Within PBEsol on r2SCAN+rVV10 geometries, an isolated HfO2(110) slab of 2 cation layers cleaved from the bulk polar orthorhombic Pmn21 phase (indices based on a 3.4 × 5.1 × 3.8 Å unit cell, bare surfaces) (remark: not checked against measurements) is found to have a surface formation energy (mean of both faces) of 1.31 J/m², a relative energy with the bulk monoclinic (P21/c) phase set to zero of 1068.6 meV per cation, an energy of the uncleaved crystal above the bulk monoclinic phase (space group P21/c) of 115.1 meV per cation and an absolute difference in E_vac between the top and bottom surfaces of 0.00 eV.
Within one-shot HSE06 on r2SCAN+rVV10 orbitals and geometries, a substrate-free ZrO2 film 8 cation layers thick, cut parallel to the (100) plane of the tetragonal P42/nmc crystal (indexing cell 3.6 Å × 3.6 Å × 5.2 Å, NH3 uptake of 3 per 37 Å² per side) (remark: not checked against measurements) is found to have a surface formation energy (mean of both faces, relative to the crystal and free NH3 at 0 K) of 0.38 J/m², an E_rel w.r.t. monoclinic P21/c bulk and NH3(g) at 0 K of 208.3 meV per cation and an energy of the uncleaved crystal above the bulk monoclinic phase (space group P21/c) of 96.6 meV per cation.
Within HSE06 on r2SCAN+rVV10 geometries, an isolated slab with 6 metal-atom layers built from bulk P21/c Hf0.5Zr0.5O2 in the (010) orientation (Hf and Zr ordered on alternate planes, bare 2×1 slab) (remark: not checked against measurements) is found to have a surface formation energy (mean of both faces) of 1.35 J/m², a relative energy with the bulk monoclinic (P21/c) phase set to zero of 374.4 meV per cation and an absolute difference in E_vac between the top and bottom surfaces of 0.02 eV.